Calculated properties

rev-vdW-DF2 run on clean TiN(100) surface, ordered monolayer of the alcohol C4H10O (R-OH → RO* + ½ H2, R = butyl), 3.74 molecules per nm², 1 per cell (remark: this kind of calculation missed its lab check) finished: film thickness from the topmost atom of the uncoated substrate to the topmost atom of the monolayer, ignoring hydrogen = 4.4 Å
rev-vdW-DF2 run on clean MgO(100) surface, ordered monolayer of the thiol C18H38S (R-SH → RS* + H*, R = octadecyl, H* on a surface anion), 3.25 molecules per nm², 2 per cell (remark: this kind of calculation missed its lab check; protons moved, so the layer isn't quite the equation's product) finished: film thickness from the topmost atom of the uncoated substrate to the topmost atom of the monolayer, ignoring hydrogen = 15.4 Å
rev-vdW-DF2 run on (111) face of bare nickel, ordered monolayer of the thiol C12H23F3S (R-SH → RS* + ½ H2, R = 12,12,12-trifluorododecyl), 4.81 molecules per nm², 1 per cell (remark: this kind of calculation missed its lab check) finished: film thickness from the topmost atom of the uncoated substrate to the topmost atom of the monolayer, ignoring hydrogen = 15.8 Å
rev-vdW-DF2 run on β-Ga₂O₃, clean (010) surface, ordered monolayer of the sulfonic acid C18H38O3S (R-SO3H → RSO3* + H*, R = octadecyl, H* on a surface anion), 4.37 molecules per nm², 3 per cell (remark: this kind of calculation missed its lab check) finished: film thickness from the topmost atom of the uncoated substrate to the topmost atom of the monolayer, ignoring hydrogen = 20.9 Å
rev-vdW-DF2 run on (110) face of bare copper, ordered monolayer of the carboxylic acid C9H18O2 (R-COOH → RCOO* + ½ H2, R = octyl), 4.46 molecules per nm², 2 per cell (remark: this kind of calculation missed its lab check) finished: film thickness from the topmost atom of the uncoated substrate to the topmost atom of the monolayer, ignoring hydrogen = 11.1 Å
rev-vdW-DF2 run on clean NiAl(110) surface, ordered monolayer of the carboxylic acid C13H23F3O2 (R-COOH → RCOO* + ½ H2, R = 12,12,12-trifluorododecyl), 3.46 molecules per nm², 2 per cell (remark: this kind of calculation missed its lab check) finished: film thickness from the topmost atom of the uncoated substrate to the topmost atom of the monolayer, ignoring hydrogen = 13.7 Å
rev-vdW-DF2 run on clean RuAl(110) surface, ordered monolayer of the thiol C11H22S (R-SH → RS* + ½ H2, R = undec-10-enyl), 3.19 molecules per nm², 2 per cell (remark: this kind of calculation missed its lab check; r2SCAN+rVV10's magnetism here may be an artefact) finished: film thickness from the topmost atom of the uncoated substrate to the topmost atom of the monolayer, ignoring hydrogen = 10.4 Å
rev-vdW-DF2 run on clean ZrN(100) surface, ordered monolayer of the thiol C10H5F17S (R-SH → RS* + ½ H2, R = 1H,1H,2H,2H-perfluorodecyl), 3.82 molecules per nm², 2 per cell (remark: this kind of calculation missed its lab check) finished: film thickness from the topmost atom of the uncoated substrate to the topmost atom of the monolayer, ignoring hydrogen = 15.3 Å
rev-vdW-DF2 run on (111) face of bare palladium, ordered monolayer of the phosphonic acid C12H27O3P (R-PO(OH)2 → RPO3H* + ½ H2, R = dodecyl), 3.81 molecules per nm², 1 per cell (remark: this kind of calculation missed its lab check; r2SCAN+rVV10's magnetism here may be an artefact) finished: film thickness from the topmost atom of the uncoated substrate to the topmost atom of the monolayer, ignoring hydrogen = 13.0 Å
rev-vdW-DF2 run on clean AlN(101̄0) surface, ordered monolayer of the thiol C11H24OS (R-SH → RS* + H*, R = 11-hydroxyundecyl, H* on a surface anion), 4.32 molecules per nm², 2 per cell (remark: this kind of calculation missed its lab check) finished: film thickness from the topmost atom of the uncoated substrate to the topmost atom of the monolayer, ignoring hydrogen = 13.5 Å
rev-vdW-DF2 run on H-terminated Si(110) (one H per surface Si atom), ordered monolayer of the alkene C10H20 (Si-H* + R-CH=CH2 → Si-CH2CH2R*, R = octyl), 3.19 molecules per nm², 2 per cell (remark: this kind of calculation missed its lab check) finished: film thickness from the topmost atom of the uncoated substrate to the topmost atom of the monolayer, ignoring hydrogen = 8.9 Å
rev-vdW-DF2 run on TiO₂(101) (anatase, clean surface), ordered monolayer of the carboxylic acid C12H25NO2 (R-COOH → RCOO* + H*, R = 11-aminoundecyl, H* on a surface anion), 2.58 molecules per nm², 1 per cell (remark: this kind of calculation missed its lab check) finished: film thickness from the topmost atom of the uncoated substrate to the topmost atom of the monolayer, ignoring hydrogen = 8.5 Å
rev-vdW-DF2 run on (111) face of bare rhodium, ordered monolayer of the thiol C11H25NS (R-SH → RS* + ½ H2, R = 11-aminoundecyl), 5.36 molecules per nm², 1 per cell (remark: this kind of calculation missed its lab check) finished: film thickness from the topmost atom of the uncoated substrate to the topmost atom of the monolayer, ignoring hydrogen = 17.2 Å
rev-vdW-DF2 run on bare tetragonal SrTiO3(001), SrO-ended, ordered monolayer of the thiol C8H18S (R-SH → RS* + H*, R = octyl, H* on a surface anion), 4.95 molecules per nm², 3 per cell (remark: this kind of calculation missed its lab check; protons moved, so the layer isn't quite the equation's product) finished: film thickness from the topmost atom of the uncoated substrate to the topmost atom of the monolayer, ignoring hydrogen = 11.3 Å
rev-vdW-DF2 run on (0001) face of bare rhenium, ordered monolayer of the phosphonic acid C8H19O3P (R-PO(OH)2 → RPO3H* + ½ H2, R = octyl), 3.81 molecules per nm², 1 per cell (remark: this kind of calculation missed its lab check) finished: film thickness from the topmost atom of the uncoated substrate to the topmost atom of the monolayer, ignoring hydrogen = 9.9 Å
rev-vdW-DF2 run on bare ZnO(101̄0) in the wurtzite structure, ordered monolayer of the carboxylic acid C12H25NO2 (R-COOH → RCOO* + H*, R = 11-aminoundecyl, H* on a surface anion), 4.47 molecules per nm², 3 per cell (remark: this kind of calculation missed its lab check) finished: film thickness from the topmost atom of the uncoated substrate to the topmost atom of the monolayer, ignoring hydrogen = 14.6 Å
rev-vdW-DF2 run on bare CoSi2(111), ending in a Si-Co-Si trilayer, ordered monolayer of the thiol C8H18S (R-SH → RS* + ½ H2, R = octyl), 4.1 molecules per nm², 2 per cell (remark: this kind of calculation missed its lab check) finished: film thickness from the topmost atom of the uncoated substrate to the topmost atom of the monolayer, ignoring hydrogen = 9.4 Å
rev-vdW-DF2 run on (111) face of bare iridium, ordered monolayer of the phosphonic acid C6H6F9O3P (R-PO(OH)2 → RPO3H* + ½ H2, R = 1H,1H,2H,2H-perfluorohexyl), 3.14 molecules per nm², 2 per cell (remark: this kind of calculation missed its lab check) finished: film thickness from the topmost atom of the uncoated substrate to the topmost atom of the monolayer, ignoring hydrogen = 9.5 Å
rev-vdW-DF2 run on uncoated rutile-phase SnO₂(110), ordered monolayer of the sulfonic acid C12H26O3S (R-SO3H → RSO3* + H*, R = dodecyl, H* on a surface anion), 3.11 molecules per nm², 2 per cell (remark: this kind of calculation missed its lab check; sensitive to the slab's thickness) finished: film thickness from the topmost atom of the uncoated substrate to the topmost atom of the monolayer, ignoring hydrogen = 10.3 Å
rev-vdW-DF2 run on (111) face of bare aluminum, ordered monolayer of the amine C18H39N (R-NH2 → RNH2*, R = octadecyl), 4.15 molecules per nm², 2 per cell (remark: this kind of calculation missed its lab check) finished: film thickness from the topmost atom of the uncoated substrate to the topmost atom of the monolayer, ignoring hydrogen = 19.1 Å
rev-vdW-DF2 run on (110) face of bare molybdenum, ordered monolayer of the phosphonic acid C7H9O3P (R-PO(OH)2 → RPO3H* + ½ H2, R = benzyl), 3.58 molecules per nm², 1 per cell (remark: this kind of calculation missed its lab check) finished: film thickness from the topmost atom of the uncoated substrate to the topmost atom of the monolayer, ignoring hydrogen = 7.0 Å